Simulation summary

Q: What does DD-r²SCANH give for a neutral P vacancy in KPO2F2 [Pnma] (24-atom cell)?
A: The calculated largest energy gap near the Fermi level is 8.270 eV, the calculated HOMO-LUMO energy gap ΔE$_{HL}$ is 8.270 eV, the net spin magnetization integrated over the cell is 3 μ_B and the max. atomic spin moment m$_s$ is 0.714 μ_B.

Task: estimate the DFT (PBEsol) result for substitutional magnesium on the potassium site in KH$_4$F$_5$ [#15] (on 1 of 4 sublattice sites) (remark: doubtful: it relaxed to a cell whose proportions differ from the given one's by over 8%).
Answer: calculated largest energy gap near the Fermi level 7.052 eV and calculated HOMO-LUMO energy gap ΔE$_{HL}$ 0.000 eV

Task: estimate the DFT (PBEsol) result for a neutral native calcium interstitial in CaThI$_6$ [#148] (32-atom supercell, elemental reference states).
Answer: formation enthalpy -0.5 eV

Task: estimate the HSE06 hybrid DFT result for Ba$_2$Cu$_4$Zn$_5$ (001) [#12] (18.7 Å thick layer).
Answer: average DOS within approximately ±0.2 eV of the Fermi level 0.409 states/eV per atom